Computed values

Hg4Te3S in No. 115, CB electrons
functional: r2SCAN+SOC
remark: The undoped crystal's own electrons and holes change the coefficient by 10 μV/K or more up to 10¹⁸ per cm³ at 300 K, up to 10¹⁹ at 600 K and up to 10¹⁹ at 900 K, and the second set's often at heavier doping and lower temperature too. Those values hang on the gap, and on giving electrons and holes the same relaxation time. r2SCAN usually makes a gap too narrow. HSE06 gives these bands a gap of 0.02 eV
(PF/τ)_max (300 K): 1.4 ×10¹⁰ W/(m K² s)
(PF/τ)_max (600 K): 3.8 ×10¹⁰ W/(m K² s)
(PF/τ)_max (900 K): 11 ×10¹⁰ W/(m K² s)

Ag2MgGeS4 in No. 31, hole-type charge carriers
functional: HSE06+SOC
max. power factor/τ (Seebeck magnitude ≥ 100 μV/K, T = 300 K): 9.5 ×10¹⁰ W/(m K² s)

Cu2InAlTe4 in No. 121, hole-type charge carriers
functional: r2SCAN+SOC
remark: The undoped crystal's own electrons and holes change the coefficient by 10 μV/K or more up to 10¹⁸ per cm³ at 600 K and up to 10¹⁹ at 900 K, and the second set's often at heavier doping and lower temperature too. Those values, of which some even have their sign reversed, hang on the gap, and on giving electrons and holes the same relaxation time. r2SCAN usually makes a gap too narrow. HSE06 gives these bands a gap of 1.00 eV
max. power factor/τ (Seebeck magnitude ≥ 100 μV/K, T = 600 K): 18 ×10¹⁰ W/(m K² s)

Ba2P7Br in No. 11, CB electrons
functional: r2SCAN+SOC
max. power factor/τ (Seebeck magnitude ≥ 100 μV/K, T = 300 K): 8.0 ×10¹⁰ W/(m K² s)

Ba2InO3Br in P4/nmm, electrons
functional: HSE06+SOC
(PF/τ)_max (300 K): 2.6 ×10¹⁰ W/(m K² s)
(PF/τ)_max (600 K): 7.5 ×10¹⁰ W/(m K² s)
(PF/τ)_max (900 K): 15 ×10¹⁰ W/(m K² s)

Cu3PSe4 in Pmn21, holes
functional: r2SCAN+SOC
remark: The undoped crystal's own electrons and holes change the coefficient by 10 μV/K or more up to 10¹⁹ per cm³ at 600 K and up to 10²⁰ at 900 K, and the second set's often at heavier doping and lower temperature too. Those values, of which some even have their sign reversed, hang on the gap, and on giving electrons and holes the same relaxation time. r2SCAN usually makes a gap too narrow. HSE06 gives these bands a gap of 1.02 eV
(PF/τ)_max (300 K): 7.0 ×10¹⁰ W/(m K² s)
(PF/τ)_max (600 K): 23 ×10¹⁰ W/(m K² s)
(PF/τ)_max (900 K): 41 ×10¹⁰ W/(m K² s)

chalcopyrite BeSnAs2, CB electrons
functional: HSE06+SOC
max. power factor/τ (Seebeck magnitude ≥ 100 μV/K, T = 300 K): 7.0 ×10¹⁰ W/(m K² s)
max. power factor/τ (Seebeck magnitude ≥ 100 μV/K, T = 600 K): 57 ×10¹⁰ W/(m K² s)

chalcopyrite MgGeSb2, CB electrons
functional: HSE06+SOC
max. power factor/τ (Seebeck magnitude ≥ 100 μV/K, T = 300 K): 19 ×10¹⁰ W/(m K² s)

Ba3Ga2Ge4O14 in No. 150, hole-type charge carriers
functional: r2SCAN+SOC
remark: The holes are so heavy that they may hop rather than move in bands, which the calculation assumes
(PF/τ)_max (300 K): 9.0 ×10¹⁰ W/(m K² s)
(PF/τ)_max (600 K): 13 ×10¹⁰ W/(m K² s)
(PF/τ)_max (900 K): 14 ×10¹⁰ W/(m K² s)

AgGe2BO6 in No. 15, CB electrons
functional: HSE06+SOC
(PF/τ)_max (300 K): 2.7 ×10¹⁰ W/(m K² s)
(PF/τ)_max (600 K): 7.4 ×10¹⁰ W/(m K² s)
(PF/τ)_max (900 K): 13 ×10¹⁰ W/(m K² s)

BiMgO(AsO4) in No. 2, CB electrons
functional: r2SCAN+SOC
(PF/τ)_max (300 K): 13 ×10¹⁰ W/(m K² s)
(PF/τ)_max (600 K): 23 ×10¹⁰ W/(m K² s)
(PF/τ)_max (900 K): 26 ×10¹⁰ W/(m K² s)

BaNiF6 in No. 166, CB electrons
functional: r2SCAN+U+SOC
(PF/τ)_max (300 K): 37 ×10¹⁰ W/(m K² s)
(PF/τ)_max (600 K): 41 ×10¹⁰ W/(m K² s)
(PF/τ)_max (900 K): 35 ×10¹⁰ W/(m K² s)

ZnWN2 in No. 186, CB electrons
functional: HSE06+SOC
(PF/τ)_max (300 K): 16 ×10¹⁰ W/(m K² s)
(PF/τ)_max (600 K): 49 ×10¹⁰ W/(m K² s)
(PF/τ)_max (900 K): 87 ×10¹⁰ W/(m K² s)

β-RhBi2, CB electrons
functional: HSE06+SOC
(PF/τ)_max (300 K): 3.0 ×10¹⁰ W/(m K² s)
(PF/τ)_max (600 K): 6.6 ×10¹⁰ W/(m K² s)
(PF/τ)_max (900 K): 6.5 ×10¹⁰ W/(m K² s)

K2PdF6 in No. 164, hole-type charge carriers
functional: r2SCAN+SOC
remark: The holes are so heavy that they may hop rather than move in bands, which the calculation assumes
(PF/τ)_max (300 K): 9.7 ×10¹⁰ W/(m K² s)
(PF/τ)_max (600 K): 8.5 ×10¹⁰ W/(m K² s)
(PF/τ)_max (900 K): 7.7 ×10¹⁰ W/(m K² s)

MgHgZn2S4 in No. 121, hole-type charge carriers
functional: r2SCAN+SOC
max. power factor/τ (Seebeck magnitude ≥ 100 μV/K, T = 300 K): 18 ×10¹⁰ W/(m K² s)

Cd2V2O7 in C2/m, electrons
functional: HSE06+SOC
(PF/τ)_max (300 K): 12 ×10¹⁰ W/(m K² s)
(PF/τ)_max (600 K): 28 ×10¹⁰ W/(m K² s)
(PF/τ)_max (900 K): 35 ×10¹⁰ W/(m K² s)

Rb2Pb(SeO4)2 in No. 166, CB electrons
functional: HSE06+SOC
(PF/τ)_max (300 K): 4.5 ×10¹⁰ W/(m K² s)
(PF/τ)_max (600 K): 10 ×10¹⁰ W/(m K² s)
(PF/τ)_max (900 K): 13 ×10¹⁰ W/(m K² s)

CaAl4O7 in C2/c, electrons
functional: HSE06+SOC
(PF/τ)_max (300 K): 2.7 ×10¹⁰ W/(m K² s)
(PF/τ)_max (600 K): 7.6 ×10¹⁰ W/(m K² s)
(PF/τ)_max (900 K): 14 ×10¹⁰ W/(m K² s)

RbCO2N5 in No. 9, hole-type charge carriers
functional: r2SCAN+SOC
remark: The holes are so heavy that they may hop rather than move in bands, which the calculation assumes
(PF/τ)_max (300 K): 3.5 ×10¹⁰ W/(m K² s)
(PF/τ)_max (600 K): 3.3 ×10¹⁰ W/(m K² s)
(PF/τ)_max (900 K): 3.9 ×10¹⁰ W/(m K² s)

Cu2Al2Te3S in No. 5, CB electrons
functional: r2SCAN+SOC
(PF/τ)_max (300 K): 9.3 ×10¹⁰ W/(m K² s)
(PF/τ)_max (600 K): 31 ×10¹⁰ W/(m K² s)
(PF/τ)_max (900 K): 58 ×10¹⁰ W/(m K² s)

MgAl2SiN4 in No. 121, CB electrons
functional: HSE06+SOC
(PF/τ)_max (300 K): 2.6 ×10¹⁰ W/(m K² s)
(PF/τ)_max (600 K): 8.8 ×10¹⁰ W/(m K² s)
(PF/τ)_max (900 K): 22 ×10¹⁰ W/(m K² s)

InGa2F9 in No. 150, hole-type charge carriers
functional: r2SCAN+SOC
remark: The holes are so heavy that they may hop rather than move in bands, which the calculation assumes
(PF/τ)_max (300 K): 12 ×10¹⁰ W/(m K² s)
(PF/τ)_max (600 K): 12 ×10¹⁰ W/(m K² s)
(PF/τ)_max (900 K): 11 ×10¹⁰ W/(m K² s)

Be2(BO3)(OH)·H2O in No. 1, CB electrons
functional: r2SCAN+SOC
(PF/τ)_max (300 K): 3.1 ×10¹⁰ W/(m K² s)
(PF/τ)_max (600 K): 8.6 ×10¹⁰ W/(m K² s)
(PF/τ)_max (900 K): 15 ×10¹⁰ W/(m K² s)

Pt5InP in No. 123, hole-type charge carriers
functional: HSE06+SOC
(PF/τ)_max (300 K): 0.24 ×10¹⁰ W/(m K² s)
(PF/τ)_max (600 K): 0.54 ×10¹⁰ W/(m K² s)
(PF/τ)_max (900 K): 0.57 ×10¹⁰ W/(m K² s)

AgP3O8 in No. 12, hole-type charge carriers
functional: HSE06+SOC
remark: The holes are so heavy that they may hop rather than move in bands, which the calculation assumes
(PF/τ)_max (300 K): 12 ×10¹⁰ W/(m K² s)
(PF/τ)_max (600 K): 11 ×10¹⁰ W/(m K² s)
(PF/τ)_max (900 K): 8.7 ×10¹⁰ W/(m K² s)

LiH4IO6·H2O in No. 2, hole-type charge carriers
functional: r2SCAN+SOC
(PF/τ)_max (300 K): 8.4 ×10¹⁰ W/(m K² s)
(PF/τ)_max (600 K): 12 ×10¹⁰ W/(m K² s)
(PF/τ)_max (900 K): 13 ×10¹⁰ W/(m K² s)

Ba2LaTaO6 in No. 14, hole-type charge carriers
functional: r2SCAN+SOC
(PF/τ)_max (300 K): 20 ×10¹⁰ W/(m K² s)
(PF/τ)_max (600 K): 30 ×10¹⁰ W/(m K² s)
(PF/τ)_max (900 K): 35 ×10¹⁰ W/(m K² s)

MoO2Br2 in No. 9, hole-type charge carriers
functional: HSE06+SOC
(PF/τ)_max (300 K): 12 ×10¹⁰ W/(m K² s)
(PF/τ)_max (600 K): 29 ×10¹⁰ W/(m K² s)
(PF/τ)_max (900 K): 38 ×10¹⁰ W/(m K² s)

C6H16N2O10Te2V2 in No. 2, CB electrons
functional: HSE06+SOC
(PF/τ)_max (300 K): 9.1 ×10¹⁰ W/(m K² s)
(PF/τ)_max (600 K): 14 ×10¹⁰ W/(m K² s)
(PF/τ)_max (900 K): 16 ×10¹⁰ W/(m K² s)

AgCdInSe3 in No. 8, hole-type charge carriers
functional: r2SCAN+SOC
remark: The undoped crystal's own electrons and holes change the coefficient by 10 μV/K or more up to 10¹⁸ per cm³ at 300 K, up to 10¹⁹ at 600 K and up to 10²⁰ at 900 K, and the second set's often at heavier doping and lower temperature too. Those values, of which some even have their sign reversed, hang on the gap, and on giving electrons and holes the same relaxation time. r2SCAN usually makes a gap too narrow. HSE06 gives these bands a gap of 0.71 eV
(PF/τ)_max (300 K): 12 ×10¹⁰ W/(m K² s)
(PF/τ)_max (600 K): 21 ×10¹⁰ W/(m K² s)
(PF/τ)_max (900 K): 29 ×10¹⁰ W/(m K² s)

SnI2 in No. 12, hole-type charge carriers
functional: HSE06+SOC
max. power factor/τ (Seebeck magnitude ≥ 100 μV/K, T = 300 K): 7.1 ×10¹⁰ W/(m K² s)